Simulation summary

rev-vdW-DF2 run on Si2H6* → SiH3SiH2* + H* on Mo(321) already carrying 7.2 × 10¹⁴ Cl adatoms/cm², A = 1.11 nm² (remark: this method missed its lab check on clean surfaces' barriers; the layer rearranges into a higher form than its reference, and a lower one may exist) finished: apparent activation energy relative to the gas-phase reactant = -0.85 eV
rev-vdW-DF2 run on N2H4* → NH2NH* + H*, Rh(111), 2.5 Me-amd nm⁻² precoverage, 1.57 nm² cell, Me-amd: N,N'-dimethylacetamidinate (remark: this method missed its lab check on clean surfaces' barriers; any barrier to entering the layer is left out) finished: apparent activation energy relative to the gas-phase reactant = -0.51 eV